Calculated properties

Crystal	Case	Method	Result
exchange reaction WF6(g) + GeH4(g) → WHF5(g) + GeH3F(g)	-	ωB97X-D3(BJ)	length of the first reactant's tungsten–fluorine bond undergoing reaction 1.84 Å; first-reactant Mayer bond order for the W–F bond that undergoes reaction 1.09; Hirshfeld charge of W in the first reactant 0.99 e; r(Ge-H) for the reacting bond of reactant 2 1.53 Å; Mayer bond order of the reacting Ge-H bond in the second reactant 0.96; Hirshfeld charge on Ge in the second reactant 0.24 e
the reactant complex of the gas-phase ligand exchange WH2(O)F2 + BH3 → WH3(O)F + BH2F	singlet	ωB97X-D3(BJ)	length of the W–F bond that is cleaved in the reaction 1.87 Å; W-F MBO (bond broken on reaction) 1.01; length of the B–H bond that is cleaved in the reaction 1.25 Å; B-H MBO (bond broken on reaction) 0.71; W-H bond distance (bond that forms during the reaction) 2.08 Å; MBO of the W–H bond that forms in the reaction 0.23
product complex for the gas-phase ligand-exchange reaction WOF4 + SiH2I2 → WOF3I + SiH2FI	singlet	ωB97X-D3(BJ)	length of the W–F bond that is cleaved in the reaction 2.47 Å; W-F MBO (bond broken on reaction) 0.12; length of the Si–I bond that is cleaved in the reaction 3.59 Å; Si-I MBO (bond broken on reaction) 0.05; W-I bond distance (bond that forms during the reaction) 2.65 Å; MBO of the W–I bond that forms in the reaction 1.04
product complex for the gas-phase ligand-exchange reaction WO(CH3)3F + Al(CH3)3 → WO(CH3)4 + Al(CH3)2F	singlet	ωB97X-D3(BJ)	length of the W–F bond that is cleaved in the reaction 2.25 Å; W-F MBO (bond broken on reaction) 0.25; length of the Al–C bond that is cleaved in the reaction 3.97 Å; Al-C MBO (bond broken on reaction) 0.00; W-C bond distance (bond that forms during the reaction) 2.13 Å; MBO of the W–C bond that forms in the reaction 1.13